Computed values

- Ag₂Al₂Ba in P4/nmm, neutral antisite aluminum on the silver sublattice (5-fold site), 30-atom host supercell: GGA-PBEsol D(E) averaged from about 0.4 eV below to about 0.4 eV above E_F 0.581 states/eV per atom
- AsIn₇N₆ in P1, neutral indium vacancy defect (site 5 of 7), 28-atom host supercell: r²SCAN D(E) averaged from about 0.4 eV below to about 0.4 eV above E_F 0.245 states/eV per atom
- Y3LuCu4C4 in I-42m: GGA-PBEsol D(E) averaged from about 0.4 eV below to about 0.4 eV above E_F 0.366 states/eV per atom, excess enthalpy over a mechanical mixture of P42/mmc YCuC and P42/mmc LuCuC 0.904 meV per atom
- AlLaPt₄Zn₂ in R-3m: HSEsol D(E) averaged from about 0.4 eV below to about 0.4 eV above E_F 0.374 states/eV per atom
- Pd₂Si in P31m, iron-for-palladium substitution (11-fold site), site fraction 1/18: TM D(E) averaged from about 0.4 eV below to about 0.4 eV above E_F 0.260 states/eV per atom, spin polarization near the Fermi level -18.87 %, net spin magnetic moment per cell 2.35 μ_B, max. atomic spin moment m_s 2.334 μ_B
- Heusler Cu₂GaSc in Fm-3m: BLYP D(E) averaged from about 0.4 eV below to about 0.4 eV above E_F 0.359 states/eV per atom
- In₃Ir₂RhTiZr₂ in Amm2: r²SCAN (remark: doubtful: the average over energy may be far from the value at the Fermi level itself, and can even change the other way) D(E) averaged from about 0.4 eV below to about 0.4 eV above E_F 0.429 states/eV per atom
- C₂NbTa₂W in P3m1, neutral antisite niobium on the tungsten sublattice, 24-atom host supercell: r2SCAN+rVV10 D(E) averaged from about 0.4 eV below to about 0.4 eV above E_F 0.321 states/eV per atom
- Heusler AlCo₂Ti, rhenium-for-titanium substitution, site fraction 1/8: r2SCAN+rVV10 D(E) averaged from about 0.4 eV below to about 0.4 eV above E_F 0.324 states/eV per atom, spin polarization near the Fermi level 83.60 %, net spin magnetic moment per cell 11 μ_B, max. atomic spin moment m_s 1.074 μ_B
- Al₅Ba₅P in P-6m2: BEEF-vdW D(E) averaged from about 0.4 eV below to about 0.4 eV above E_F 0.422 states/eV per atom
- Hf₂NbSi₈Ti in C222, tantalum-for-hafnium substitution, site fraction 1/8: HSE06 D(E) averaged from about 0.4 eV below to about 0.4 eV above E_F 0.194 states/eV per atom
- Zn4CuAg3 in R-3m: LDA D(E) averaged from about 0.4 eV below to about 0.4 eV above E_F 0.258 states/eV per atom, excess enthalpy over a mechanical mixture of Fd-3m ZnAg and Fd-3m ZnCu 20.59 meV per atom
- Ag₂La₅Sn in I4/mcm, neutral tin vacancy defect, 32-atom host supercell: mBEEF D(E) averaged from about 0.4 eV below to about 0.4 eV above E_F 1.179 states/eV per atom
- As₂C₂Nb₃Ti in P3m1, silver-for-titanium substitution, site fraction 1/4: HSE06 D(E) averaged from about 0.4 eV below to about 0.4 eV above E_F 0.254 states/eV per atom
- Mo₂Si₄TiZr in Pmm2, neutral titanium vacancy defect, 32-atom host supercell: r²SCAN D(E) averaged from about 0.4 eV below to about 0.4 eV above E_F 0.614 states/eV per atom
- HfNb₂Si₂W in Fmm2: AM05 D(E) averaged from about 0.4 eV below to about 0.4 eV above E_F 0.663 states/eV per atom
- K₃Sb₂ in C2/c, rubidium-for-potassium substitution (14-fold site), site fraction 1/18: r2SCAN+SOC D(E) averaged from about 0.4 eV below to about 0.4 eV above E_F 0.652 states/eV per atom
- Ba₂Ge₄IrPt₃ in P-4m2, neutral platinum self-interstitial, 30-atom host supercell: GGA-PBEsol D(E) averaged from about 0.4 eV below to about 0.4 eV above E_F 0.489 states/eV per atom
- TaWMo3N5 in P3m1: optB86b-vdW D(E) averaged from about 0.4 eV below to about 0.4 eV above E_F 0.509 states/eV per atom
- Pd₁₂W in Im-3, gold-for-palladium substitution, site fraction 1/24: SOGGA D(E) averaged from about 0.4 eV below to about 0.4 eV above E_F 1.092 states/eV per atom
- Al₂₇CuNi₁₇ in R3m: HSE06 D(E) averaged from about 0.4 eV below to about 0.4 eV above E_F 0.207 states/eV per atom
- Br₁₂CSc₇ in R3: HISS (remark: doubtful: the run may have ended in a false, metastable or unconverged electronic or spin state) D(E) averaged from about 0.4 eV below to about 0.4 eV above E_F 0.278 states/eV per atom
- Ba3Sn8Bi in P3m1: GGA-PBEsol D(E) averaged from about 0.4 eV below to about 0.4 eV above E_F 0.497 states/eV per atom
- enargite-type Cu₃S₄Sb, bismuth-for-copper substitution (site 1 of 2), site fraction 1/12: GGA-PBEsol D(E) averaged from about 0.4 eV below to about 0.4 eV above E_F 0.342 states/eV per atom
- BaYB12 in Fm-3m, neutral B vacancy, 56-atom cell: GGA-PBEsol D(E) averaged from about 0.4 eV below to about 0.4 eV above E_F 0.101 states/eV per atom
- Ti2InAl in P4/mmm: optPBE-vdW D(E) averaged from about 0.4 eV below to about 0.4 eV above E_F 0.826 states/eV per atom
- MoNi2Si3 in R3m, Nb substituting for Mo, 1 in 4: HSE06 D(E) averaged from about 0.4 eV below to about 0.4 eV above E_F 0.268 states/eV per atom
- BiC₃Ti₄ in P6₃/mmc: BEEF-vdW D(E) averaged from about 0.4 eV below to about 0.4 eV above E_F 0.503 states/eV per atom
- Hf₃N₂Sn in P6₃/mmc, neutral hafnium vacancy defect (6-fold site), 36-atom host supercell: HSE06 D(E) averaged from about 0.4 eV below to about 0.4 eV above E_F 0.247 states/eV per atom
- L12 Ir₃Ti, silver-for-titanium substitution, site fraction 1/8: rSCAN D(E) averaged from about 0.4 eV below to about 0.4 eV above E_F 0.799 states/eV per atom
- InGa3As3Sb in R3m, Sn substituting for Ga (site 1 of 3), 1 in 12: r2SCAN+D3(BJ)+SOC D(E) averaged from about 0.4 eV below to about 0.4 eV above E_F 0.148 states/eV per atom
- Co₂Ni₃ in C2/m: optB86b-vdW D(E) averaged from about 0.4 eV below to about 0.4 eV above E_F 1.230 states/eV per atom, spin polarization near the Fermi level -66.68 %, max. atomic spin moment m_s 1.670 μ_B